Calculated properties

1. CsAlP2Se2S5 (space group C2): r2SCAN+rVV10 quadrupole coupling size (Al) 3.22 MHz, highest NQR line (Al) 0.949 MHz, field gradient Vzz (P) 3.29 ×10²¹ V/m², field gradient's asymmetry (P) 0.25, field gradient Vzz (Se) 46.9 ×10²¹ V/m², field gradient's asymmetry (Se) 0.38
2. monoclinic F₅Na₂Pd (space group C2/m): HSE06 hybrid DFT computed band gap 2.97 eV
3. triclinic C₁₀H₁₀O₃ (space group P1̄): r2SCAN+rVV10 mean Bader basin volume (C) 9.7 Å³, mean Bader basin volume (H) 5.8 Å³, mean Bader basin volume (O) 15.6 Å³
4. cubic Co₃Mn (space group Fm3̄m): r2SCAN meta-GGA volume 11.5 Å³ per atom
5. Zr6Au5In (space group Immm): r2SCAN meta-GGA states at the Fermi level per eV per atom of its element (Zr 4d) 1.16, states at the Fermi level per eV per atom of its element (Au 5d) 0.14, states at the Fermi level per eV per atom of its element (In 5s) 0.029, states at the Fermi level per eV per atom of its element (In 5p) 0.36
6. tetragonal As₄PaU (space group P4mm): r2SCAN meta-GGA electrons per atom (filled shells, Pa 6d) 3.0, electrons per atom (filled shells, Pa 5f) 1.7, band centre from the Fermi level (filled shells, Pa 5f) -1.44 eV, electrons per atom (filled shells, U 6d) 2.7, electrons per atom (filled shells, U 5f) 2.9, band centre from the Fermi level (filled shells, U 5f) -0.83 eV
7. cubic CuGaIrNb (space group F4̄3m): r2SCAN meta-GGA energy above hull 85 meV/atom, cohesive energy 5.46 eV/atom, density 11.88 g/cm³, formation energy with spin-orbit coupling -0.388 eV/atom
8. YPtSn2 (space group P4/nmm): r2SCAN meta-GGA plasma frequency 4.78 eV, rms Fermi velocity 8.58 ×10⁵ m/s, resistivity times mean free path 19.5 ×10⁻¹⁶ Ω m², lowest plasma frequency 1.02 eV, highest plasma frequency 5.81 eV, resistivity times mean free path along best axis 13.2 ×10⁻¹⁶ Ω m²